Computed values

DD-PBE0 on HSE06 geometries gives the Si_Al–N_i pair in AlN (charge -1, spin 1/2, about C1 symmetry, nucleus: Al with 5 N at 1.92 to 2.08 Å, 2.94 Å from the atom with the most spin) (remark: this charge is never the stable one; the isotropic part lacks core polarization) an isotropic hyperfine parameter a for ²⁷Al of 27.8 MHz and a b(²⁷Al) = (A∥ − A_iso)/2 of 1.37 MHz.